First-principles data

With TASK, we obtain for magnesium cyanamide (MgCN2) (space group Pnma) a computed VBM–CBM gap of 5.8 eV.

With r²SCAN, we obtain for TiBe2Ga (space group Fm-3m) a V/N of 12 Å^3/atom.

With r²SCAN, we obtain for CsPd4As2 (space group R-3m) a density ρ of 7.68 g/cm3, a decomposition energy (negative if stable) of 42 meV per atom, a cohesive energy per atom of 3.67 eV/atom and an electronic density of states at the Fermi level N(EF) of 0.59 per eV per atom.

With HSE, we obtain for Hf4Ta2O13 (space group Ima2) a computed smallest direct band-gap energy Eg,dir of 4.40 eV, a density ρ of 10.60 g/cm3 and a decomposition energy (negative if stable) of 24 meV per atom.